DFT results

[r2SCAN-D4/SMD//B3LYP-D4] Al–N bond cleavage in AlF2(H2O)-NHAl(OH)2(H2O) (a cluster model of AlN) by HF2⁻ in aqueous solution, 3 additional explicit water molecules, 1 M etchant, pathway in which the metal first binds the incoming group (remark: this method missed its lab check; the change with temperature is unreliable; the metal has fewer neighbors than in many solids, so may react far more easily than its film; the metal may hold too few waters; ωB97M-V's barriers on metals are below measured ones; forms with a further bridge, which can be much lower, were left out): log10 of the Eyring rate per bond in s⁻¹ (80 °C, 1 mol/L of etchant) = 7.8
[HSE06 on r2SCAN geometries] amorphous In-Ga oxide (In:Ga = 3:1), Ga atom (bonded to 4 O; 3.20 Å from the defect) at an O vacancy holding one H (charge -1; as H on metal; the missing O was bonded to 3 In and 1 Ga; nearest metals Ga at 1.7 Å, In at 1.9 Å, In at 2.4 Å, In at 2.5 Å and In at 3.6 Å) (remark: such values missed their lab check; a learned potential made the glass; it may ionize in a larger cell; metals trap two of the electrons, and in HSE06 such forms are almost never as stable as charge +1; the sign means little, as η is near 1): quadrupole coupling C_Q of ⁷¹Ga = -20.5 MHz
[harmonic transition-state theory on RPBE//rev-vdW-DF2] reaction Si3H8* → SiH3SiHSiH3* + H* on Si-terminated C54-TiSi2(111) precovered with 3.9 (Cp) per nm², 1.82 nm² surface supercell (remark: the layer has a lower arrangement that the search missed; the surface itself rearranges; the layer rearranges into a higher form than its reference, and a lower one may exist; the barrier may be too low, as DFT didn't follow the whole path): log10 of the reaction probability per collision from the gas (300 °C, if the layer doesn't block it) = -31.2
[PBEsol] hydroxylated (-111)-oriented monoclinic HfO2 surface with 2.3 × 10¹⁴ terminal and 2.3 × 10¹⁴ bridging OH per cm², band of the Mo-O stretch of O bonded to Hf and Mo (one mode per cell) at the reacting site after the step O-MoF5* + H2O → O-MoF4(OH)* + HF (earlier: MoF6 binds at O-H and loses F as HF), 1.3 nm² supercell (remark: such values missed their lab check in r2SCAN+rVV10; other bonds also changed, which the equation doesn't show; the product may have lower forms): harmonic wavenumber = 891 cm-1
[r2SCAN-D4/SMD//B3LYP-D4] aqueous Si(SiH3)3–Br + H2O reaction (Si–Br cleavage, cluster model of Si following a halogen etch), no added explicit waters, c(etchant) = 1 mol dm⁻³, adduct-free direct pathway (remark: this method missed its lab check; rough, as its top isn't a saddle): Gibbs energy barrier at 25 °C (largest rise from the reactants or any minimum reached first) = 110.9 kJ/mol, log10 of the Eyring rate per bond in s⁻¹ (25 °C, in pure water) = -6.6
[HSE06 (relaxed in HSE06)] amorphous indium zinc oxide (2:1 In:Zn) with one O replaced by F, at an O site with original Zn–O bonds of 1.89 and 1.98 Å and In–O bonds of 2.15 and 2.18 Å (remark: a learned potential made the glass; not checked against measurements; one site in one model; one of its charges may have a lower form; includes a lasting rearrangement of the glass): transition level below conduction band (+1/-1) = -1.31 eV
[optB88-vdW//rev-vdW-DF2] the reaction Al(CH3)* → Al* + CH3* on Al/Cu-terminated θ-CuAl2(101) (remark: this method puts whole depositions too far uphill): reaction energy (each species adsorbed separately) = 0.08 eV
[LDA] wurtzite-phase Al0.67Sc0.33N in which arsenic occupies 2.08% of the anion positions, zero pressure, single Al32Sc16N47As SQS realization, lowest switching path found with all atoms free to move independently, 48 f.u. (remark: not checked against measurements): switching barrier = 57.0 meV per formula unit